Simulation summary

When orthorhombic Al2Ga3Sb3Se3 (space group Pmm2, no. 25) is calculated with AM05 (remark: doubtful: it includes the strain energy of another functional's geometry), the formation energy referenced to the Pmm2 phases of Al5Sb3Se3 and Ga5Sb3Se3 is 19.31 meV/atom.